When a sheet of orthorhombic GeS [Pnma] (1 layer) is calculated with GLLB-SC, the hole eff. mass (directional harmonic avg.) is 0.399 m_0.
We ran DFT-PBE on AsSSe2Tl3 [Cm, #8] and found that its hole eff. mass (directional harmonic avg.) is 0.472 m_0 and its mixing energy relative to Tl3AsSe3 and Tl3AsS3 in the R3m structure is 0.647 meV per atom.
We ran r2SCAN+D3(BJ) on In4SSe3 [Cm, #8] and found that its hole eff. mass (directional harmonic avg.) is 0.263 m_0.
We ran WC on AlInOS2 [C2, #5] (remark: doubtful: the gap is so narrow that the bands may be inverted) and found that its hole eff. mass (directional harmonic avg.) is 0.321 m_0.
We ran DFT (LDA) on SSe5Sn3 [Cm, #8] (remark: doubtful) and found that its hole eff. mass (directional harmonic avg.) is 0.430 m_0.
When a sheet of 2H-PbI2 [P-3m1] (3 layers) is calculated with PBE+D3(BJ), the hole eff. mass (directional harmonic avg.) is 6.000 m_0.
We ran GLLB-SC on a sheet of WMoS2Te2 [Cm] (2 layers) (remark: doubtful) and found that its hole eff. mass (directional harmonic avg.) is 2.421 m_0.
When LaCu2InO4 [C2/m] is calculated with DFT-PBE (remark: doubtful), the hole eff. mass (directional harmonic avg.) is 2.196 m_0.
We ran PBE+D3(BJ) on a 2D form of CdI2-type I2Mg (N = 2 layers) and found that its hole eff. mass (directional harmonic avg.) is 0.662 m_0.
We ran GLLB-SC on BrCsI2Pb perovskite [P4/mmm, #123] and found that its hole eff. mass (directional harmonic avg.) is 0.179 m_0.
When Cs2H4LiNaO4 [Cm, #8] is calculated with DFT-PBEsol (remark: doubtful), the hole eff. mass (directional harmonic avg.) is 1.985 m_0.
We ran DFT-PBEsol on YNbO4 (yttrium niobium oxide) [P2_1, #4] and found that its hole eff. mass (directional harmonic avg.) is 1.755 m_0, its G_VRH is 79.57 GPa, its Hill Young's modulus E_H is 202.5 GPa, its Poisson's ratio ν_H in the Hill approximation is 0.273 and its longitudinal wave velocity of the polycrystalline aggregate is 6.630 km/s.
When LaYAl2O6 (lanthanum yttrium aluminum oxide) [R32, #155] is calculated with revPBE (remark: doubtful), the hole eff. mass (directional harmonic avg.) is 1.015 m_0.
We ran DFT-PBEsol on Na2CdSnTe4 (sodium cadmium tin telluride) [I-42m, #121] (remark: doubtful: the gap is so narrow that the bands may be inverted) and found that its hole eff. mass (directional harmonic avg.) is 0.472 m_0.
When Ge3Pt4SiTi4 [P-43m, #215] is calculated with DFT-PBEsol, the hole eff. mass (directional harmonic avg.) is 0.672 m_0, the G_VRH is 66.69 GPa, the Hill Young's modulus E_H is 177.0 GPa, the highest Γ-point phonon frequency of the simulation cell is 339.0 cm^-1, the mixing energy relative to TiPtGe and TiPtSi in the F-43m structure is -1.104 meV per atom and the Poisson's ratio ν_H in the Hill approximation is 0.327.
When Cd2SeTe3Zn2 [R3m, #160] is calculated with DFT-PBEsol, the hole eff. mass (directional harmonic avg.) is 0.177 m_0.
When MgZnCd6S3Se5 [Cm] is calculated with DFT-r2SCAN, the hole eff. mass (directional harmonic avg.) is 0.387 m_0.
We ran DFT-r2SCAN on Na4MoWO8 [F-43m] and found that its hole eff. mass (directional harmonic avg.) is 4.956 m_0.
When ScAlO3 (scandium aluminum oxide) [R-3c, #167] is calculated with DFT-PBE, the hole eff. mass (directional harmonic avg.) is 0.931 m_0 and the highest Γ-point phonon frequency of the simulation cell is 726.2 cm^-1.
We ran DFT-PBEsol on a 2D form of 3R-MoS2 (thickness 1 layer) (remark: doubtful) and found that its hole eff. mass (directional harmonic avg.) is 3.162 m_0.
We ran DFT (LDA) on Cd2S5Se4TeZn8 [Pm, #6] and found that its hole eff. mass (directional harmonic avg.) is 0.315 m_0 and its mixing energy relative to CdZn4S3Se2 and CdZn4Te3Se2 in the Cm structure is 1.558 meV per atom.
When InGaAl4As6 (indium gallium aluminum arsenide) [C222, #21] is calculated with rev-vdW-DF2, the hole eff. mass (directional harmonic avg.) is 0.158 m_0 and the highest Γ-point phonon frequency of the simulation cell is 370.8 cm^-1.
We ran PBE+D3(BJ) on Al6AsP4Sb [Cm, #8] (remark: doubtful) and found that its hole eff. mass (directional harmonic avg.) is 0.470 m_0.
We ran DFT-PBEsol on YScSi3N4O3 [Cmm2] and found that its hole eff. mass (directional harmonic avg.) is 1.464 m_0.
We ran MS2 on BiSbBr6 [C2] and found that its hole eff. mass (directional harmonic avg.) is 1.912 m_0.
We ran LAK on SiGeCOS [Cc] (remark: doubtful) and found that its hole eff. mass (directional harmonic avg.) is 2.540 m_0.
When a 2D form of α-BrNZr (N = 2 layers) is calculated with PBE+D3(BJ), the hole eff. mass (directional harmonic avg.) is 0.496 m_0.
When a 2D form of S4Se2Zr3 [C2/m, #12] (thickness 1 layer) is calculated with PBE+D3(BJ), the hole eff. mass (directional harmonic avg.) is 0.216 m_0.
We ran DFT-PBEsol on As2Ga5InP4 [P1, #1] and found that its hole eff. mass (directional harmonic avg.) is 0.197 m_0 and its mixing energy relative to Ga3AsP2 and In3AsP2 in the Cmc21 structure is 7.421 meV per atom.
When As2Ga4PSb [P-42m, #111] is calculated with DFT-r2SCAN, the hole eff. mass (directional harmonic avg.) is 0.116 m_0, the highest Γ-point phonon frequency of the simulation cell is 328.5 cm^-1 and the mixing energy relative to Ga4As3P and Ga4Sb3P in the P-43m structure is 22.93 meV per atom.
When a 2D form of Bi3SbSeTe5 [Cm, #8] (thickness 1 layer) is calculated with DFT (LDA) (remark: doubtful), the hole eff. mass (directional harmonic avg.) is 0.644 m_0.
We ran rev-vdW-DF2 on WMo3SeSTe6 [Pm] (remark: doubtful) and found that its hole eff. mass (directional harmonic avg.) is 1.739 m_0.